Simulation summary

IrNiCu₂ (space group No. 99) | PBEsol (remark: without LO-TO splitting) | top zone-centre optical mode: 270 cm-1
LuGe2TaO8 (space group I-4) | HSE12 | calculated largest energy gap near the Fermi level: 5.705 eV | calculated energy separation between the highest filled and lowest empty states: 5.705 eV
Sc₃Hf₃MnTeSe (space group No. 174) | HSEsol | total magnetic moment per atom: 0.27 Bohr magnetons per atom
Ti₃Mn₅In (space group No. 44) | PBEsol | density ρ: 7.597 g/cm3 | nearest-neighbor distance averaged over all atoms: 2.438 Å | lattice parameter a: 2.903 Å | unit-cell edge length b: 8.793 Å | unit-cell edge length c: 9.131 Å | Ti–neighbour distance averaged over the 12 closest atoms: 2.709 Å
TiCu₂ (space group No. 194) | r2SCAN | lattice parameter a: 4.850 Å | unit-cell edge length c: 7.912 Å
CoPtZn₂(110) surface (space group No. 225), 6.2-Å-thick slab | PBEsol+DMFT | largest long-lived d-shell local moment in the paramagnetic state: 1.271 μ_B | max. instantaneous d moment: 1.651 μ_B | mass enhancement factor: 4.913
ordered AgGaSe₀.₅Te₁.₅ (space group No. 5) | PBEsol | mean atomic volume: 28.4 Å³ per atom
LaCoAs₂(101) surface (space group No. 129), 10.9-Å-thick slab | PBEsol | work function φ: 4.04 eV
Pd₂AgZn (space group No. 123) | AM05 | density of states N(E) averaged over approximately EF ± 0.4 eV: 0.247 states/eV per atom
SrPd2Au4 (space group I4/mmm) | r2SCAN-L | density of states N(E) averaged over approximately EF ± 0.2 eV: 0.340 states/eV per atom
Pd₃Cu₇ (space group No. 2), Ni-for-Pd substitution (Ni_Pd) (next to 12 Cu), 1/9 substitution | PET-OMat-S (machine-learned potential) | ΔE_sub: 0.57 eV
Zr₂Ta₂WC₅(100) surface (space group No. 12), 18.4-Å-thick slab | r2SCAN+SOC | density of states N(E) averaged over approximately EF ± 0.2 eV: 0.273 states/eV per atom
β-OsP₄(001) surface, 11.7-Å-thick slab | optB88-vdW | calculated bandgap: 0.28 eV [experiment: bulk OsP4 (h, triclinic, P-1): band gap 0.6 eV (powder, 450 to 500 K, thermal gap, twice the resistivity activation energy, resistivity vs temperature)]
Ti₂FeRuAl₄ (space group No. 115) | AM05 | mean atomic volume: 13.7 Å³ per atom
Pd₆AlSn₂(101̄0) surface (space group No. 189), 18.2-Å-thick slab | r2SCAN | surface formation energy: 1.28 J m⁻²
Na3TaS4 (space group I-42m) | HSE06 | calculated Eg (direct): 4.021 eV
Mg₄Au₃As (space group No. 166), Zn-for-Au substitution (Zn_Au) (14-fold site), 1/12 substitution | PBEsol | density of states N(E) averaged over approximately EF ± 0.4 eV: 0.285 states/eV per atom
BaSrMgS₂I₂ (space group No. 107) | PBEsol | average high-frequency dielectric constant: 4.938 | mean long-wavelength refractive index: 2.222 | birefringence (ne − no): 0.031
NbCo₄Au (space group No. 216), neutral Au antisite on the Nb site (Au_Nb), 24-atom simulation cell | PBEsol+DMFT | largest long-lived d-shell local moment in the paramagnetic state: 0.719 μ_B | max. instantaneous d moment: 1.762 μ_B
PdNi2Zn3 (space group P4/mmm) | GAM | density of states N(E) averaged over approximately EF ± 0.2 eV: 0.334 states/eV per atom
Ti₃Se₂ (space group No. 139), P-for-Se substitution (P_Se), 1/10 substitution | r2SCAN+D3(BJ) | lattice parameter a: 3.346 Å | unit-cell edge length c: 16.19 Å | average distance from the dopant site to its 5 nearest neighbors: 2.465 Å | volumetric strain based on volume per atom: -0.723 %
NbIr(100) surface (space group No. 51), 13.7-Å-thick slab | TM | density of states N(E) averaged over approximately EF ± 0.2 eV: 0.633 states/eV per atom
La₂Ir₄CuAs₃ (space group No. 115), neutral interstitial As (Asᵢ), 30-atom simulation cell | PBEsol | density of states N(E) averaged over approximately EF ± 0.4 eV: 0.521 states/eV per atom
Sc₂Se₂Te (space group No. 71), Sb-for-Te substitution (Sb_Te), 1/9 substitution | r2SCAN | total spin moment ms of the cell: 1 μ_B | largest single-site spin moment (m_max): 0.440 μ_B
VIrCuGa(110) surface (space group No. 216), 10.5-Å-thick slab | PBEsol | nearest-neighbor distance averaged over all atoms: 2.494 Å | distance between the top and bottom atomic planes of the slab: 8.689 Å | shortest nearest-neighbor distance: 2.403 Å
NiMoO₄(110) surface (space group No. 63), 4.7-Å-thick slab | HSE06 | nearest-neighbor distance averaged over all atoms: 1.809 Å | distance between the top and bottom atomic planes of the slab: 2.319 Å | shortest nearest-neighbor distance: 1.752 Å
AlN (space group No. 216), Na-for-Al substitution (Na_Al), 1/27 substitution | r2SCAN | total spin moment ms of the cell: 2 μ_B | largest single-site spin moment (m_max): 0.332 μ_B
Ti5In2Sb (space group I4/mmm), (100) surface, 4.1 Å film | WC | density of states N(E) averaged over approximately EF ± 0.2 eV: 1.196 states/eV per atom
chalcopyrite ZnSiP₂ (space group No. 122), Hg-for-Zn substitution (Hg_Zn), 1/10 substitution | r2SCAN | ΔE_sub: 1.23 eV
ordered Hf₀.₅Ti₀.₅Ni(010) surface (space group No. 11), 9.9-Å-thick slab | HSE06 | density of states N(E) averaged over approximately EF ± 0.2 eV: 0.557 states/eV per atom
Ta₂Al (space group No. 140) | r2SCAN-L | density of states N(E) averaged over approximately EF ± 0.2 eV: 0.568 states/eV per atom
RbScO₂(110) surface (space group No. 122), 6.3-Å-thick slab | HISS | IP: 5.70 eV